Calculations on the recoil ejection of HfF4 from the surface of fluorinated monoclinic HfO2(001), with 7.6 bridging F per nm², then modified (O replaced by 2 F: 0.9 per nm²) (kick along the outward normal to the group HfF4 as a whole with ligands that it shared with its neighbours, which has 3 Hf-O and 3 F-Hf bonds to the surface and whose Hf lies 1.70 Å below the highest atom, 1.06 nm² cell at 0 K) with r2SCAN molecular dynamics (remark: not checked against measurements; may be off, as the trajectory didn't conserve energy well; the threshold for a recoil of one of its atoms alone could be quite different) yield a threshold recoil energy of 12.4 eV and a threshold recoil energy as a multiple of the removal energy without relaxation of 1.09.
With RPBE ΔSCF on r2SCAN+rVV10 geometries, we obtain for a C atom (bonded to H and 2 C, and to Pd of the surface) of intact adsorbed hexafluoroacetylacetone (enol) on clean Pd(111) (adsorbed at an areal density of 0.95/nm²) (remark: its lab check passed, but had no case like this) an EB(C 1s) (EF = 0, calibrated to one experimental line) of 284.29 eV.
Calculations on the bimolecular gas-phase exchange InHF₂ + SiH₄ → InH₂F + SiH₃F with ωB97M-V//ωB97X-D3(BJ) (remark: not checked against measurements) yield a ΔH_rxn at 298 K of -70.4 kJ/mol, a molar Gibbs energy change on reaction at 100 °C and a pressure of 1 bar of -73.2 kJ/mol, a molar Gibbs energy change on reaction at 200 °C and a pressure of 1 bar of -73.9 kJ/mol, a molar Gibbs energy change on reaction at 300 °C and a pressure of 1 bar of -74.6 kJ/mol and a molar Gibbs energy change on reaction at 400 °C and a pressure of 1 bar of -75.4 kJ/mol.
Calculations on an O atom (bonded to 1 Ga and 3 Zn; 2.54 Å from the defect) at an O vacancy with one H 3.4 Å away (charge -1; as H on metal; the missing O was bonded to 1 Ga and 3 Zn; the metals nearest to the vacant site are Zn at 1.5 Å, Ga at 1.6 Å, Zn at 2.8 Å, Zn at 3.3 Å and Zn at 3.4 Å) in amorphous 1:1:2 indium-gallium-zinc oxide with DFT (r2SCAN) (remark: such values missed their lab check; a learned potential made the glass; metals trap two of the electrons, and in HSE06 such forms are almost never as stable as charge +1) yield a ¹⁷O QCC (C_Q) of 2.17 MHz and a quadrupole asymmetry parameter η of 0.77.